Simulation summary

Compound, Space group, System, Method, Remark, Result
GeNF, Cmc21, -, r2SCAN+rVV10, -, out-of-plane distance between a layer's outermost nuclei 4.57 angstrom; interlayer spacing in the crystal 4.82 angstrom; closest atomic contact between neighboring layers 2.59 angstrom
lutetium thiophosphate, P21/c, -, r2SCAN+rVV10, -, calculated energy band gap 2.41 eV
PdTiO4, I41md, "N incorporated on the O sublattice, Wyckoff site 8b, x = 0, y = 0.31, z = 0.99", HSE, -, charge-state transition level (−1/0) referenced to the VBM 2.15 eV; charge-state transition level (−1/0) under the CBM 0.01 eV
2H-WS2, P63/mmc, "interstitial Mg, in the growth that favours it most", r2SCAN+rVV10 with HSE06 band edges, further charges may be stable, defect formation energy at mid-gap 2.46 eV
ZnGa2O4, Imma, Al on Zn's site, HSE, -, charge-state transition level (0/+1) referenced to the VBM 3.34 eV; charge-state transition level (0/+1) under the CBM 0.03 eV
full-Heusler Co2MnAl, -, "Co_Mn + Mn_Co antisite pair, charge: 0", r²SCAN, -, energy required to interchange two atoms on nearby lattice sites 0.04 eV
Mg2SnGeN4, Pmn21, Li incorporated on the Mg sublattice, r2SCAN with HSE06 band edges, further charges may be stable, emission bandwidth at 300 K for electron capture by a center of charge 0 0.47 eV
La2MgZnS5(010) surface, Cmc21, "top layer S, then S, from the bulk band edges", HSE, -, electron affinity (EA) 4.54 eV